Compound, Space group, Theory, Result
Y2RhGe2, C2/m, r2SCAN, elastic constant (C11) 175 GPa; elastic constant (C12) 70.2 GPa; elastic constant (C13) 59.5 GPa; elastic constant (C22) 184 GPa; elastic constant (C23) 69.2 GPa; elastic constant (C33) 166 GPa
CsNb4Br11, Pmma, r²SCAN+rVV10, elastic constant (C44) 6.3 GPa; elastic constant (C55) 15.2 GPa; elastic constant (C66) 28.3 GPa
V2MoO8, C2/m, r2SCAN, elastic constant (C11) 354 GPa; elastic constant (C12) 119 GPa; elastic constant (C13) 72.2 GPa; elastic constant (C22) 412 GPa; elastic constant (C23) 54.4 GPa; elastic constant (C33) 293 GPa
Y3Ge4, Cmcm, r2SCAN, elastic constant (C11) 135 GPa; elastic constant (C12) 49.7 GPa; elastic constant (C13) 49.8 GPa; elastic constant (C22) 162 GPa; elastic constant (C23) 45.5 GPa; elastic constant (C33) 137 GPa
Ag2HfTe3, C2/m, r²SCAN+rVV10, elastic constant (C44) 20.2 GPa; elastic constant (C55) 22.1 GPa; elastic constant (C66) 10.1 GPa; elastic constant (C15) 4.8 GPa; elastic constant (C25) 7.7 GPa; elastic constant (C35) 7.0 GPa
RbZn(HSeO3)2Cl, P2/c, r2SCAN, elastic constant (C44) 16.4 GPa; elastic constant (C55) 15.4 GPa; elastic constant (C66) 6.3 GPa; elastic constant (C15) -0.2 GPa; elastic constant (C25) 1.2 GPa; elastic constant (C35) -10.7 GPa
Cr7(PO4)6, P-1, r²SCAN+U, elastic constant (C44) 92.1 GPa; elastic constant (C55) 52.2 GPa; elastic constant (C66) 60.6 GPa; elastic constant (C14) -20.5 GPa; elastic constant (C15) -12.6 GPa; elastic constant (C16) 0.5 GPa
Ti6VIr5, Cmmm, r2SCAN, elastic constant (C11) 347 GPa; elastic constant (C12) 179 GPa; elastic constant (C13) 183 GPa; elastic constant (C22) 352 GPa; elastic constant (C23) 179 GPa; elastic constant (C33) 294 GPa